cadmium hexafluorozirconate (CdZrF6) (space group Fm-3m, #225), (001) surface, 16.9 Å thick film
functional: r2SCAN+rVV10
ionization potential (IP): 10.15 eV

TiNbCo4Al2 (space group P-4m2)
functional: r2SCAN+rVV10
mean density of states in a window of roughly ±0.4 eV centred on EF: 0.767 states/eV per atom

(100) K3InBr4 surface (space group I4/mmm, #139), 16.3 Å thick film
functional: hybrid DFT (HSE06)
⟨dNN⟩: 3.283 Å
z_max − z_min of the slab's atomic positions: 13.36 Å
shortest interatomic distance: 3.165 Å

In2SnO5 (space group Cmcm), (001) surface, 10.5 Å film
functional: r2SCAN+rVV10
surface energy γ: 1.34 J m-2

Cu4AgPd2In3Sn2 (space group Cm, #8)
functional: hybrid DFT (HSE06)
remark: doubtful: it includes the strain energy of another functional's geometry
ΔH_mix relative to Cu4Ag3In3Sn2 (R3m) and Cu4Pd3In3Sn2 (R3m): -7.740 meV atom⁻¹

NbPd2Al3 (space group P4/mmm), V substituting for Nb, 1 in 4
functional: DFT-PBEsol
mean density of states in a window of roughly ±0.4 eV centred on EF: 0.404 states/eV per atom

Cr2Pt9Cu (space group P4/mmm, #123), Mo substitutional on Cr (Mo_Cr), sublattice concentration 1/8
functional: DFT (r2SCAN)
mean density of states in a window of roughly ±0.4 eV centred on EF: 0.982 states/eV per atom
spin polarization near the Fermi level: 31.41 %
cell spin magnetic moment: 21.9 μB
largest local magnetic moment (spin contribution): 3.200 μB

Cu2ZnSnS4 (space group I-4), Pt substituting for Zn, 1 in 4
functional: DFT-PBEsol
substitution energy: 2.01 eV